Calculated properties

LAK on r2SCAN geometries run on a-GaZnO (Ga:Zn = 1:1), Zn atom (bonded to 4 O at 1.88 to 2.01 Å), non-defective cell, melt-quench realization 3 (remark: such values missed their lab check; a learned potential made the glass) finished: ⁶⁷Zn quadrupole coupling constant (C_Q) = -18.2 MHz
LAK on r2SCAN geometries run on a-GaZnO (Ga:Zn = 1:5), Zn atom (bonded to 4 O at 1.90 to 2.07 Å), non-defective cell, melt-quench realization 7 (remark: such values missed their lab check; a learned potential made the glass) finished: ⁶⁷Zn quadrupole coupling constant (C_Q) = 23.9 MHz
HSE06 on r2SCAN geometries run on a-GaZnO (Ga:Zn = 1:2), Zn atom (bonded to 4 O; 2.47 Å from the defect) at interstitial H (charge +1; as a hydroxyl; nearest metals Zn at 2.4 Å, Zn at 2.5 Å, Zn at 2.6 Å, Zn at 3.2 Å and Zn at 3.2 Å) (remark: such values missed their lab check; a learned potential made the glass) finished: ⁶⁷Zn quadrupole coupling constant (C_Q) = -11.4 MHz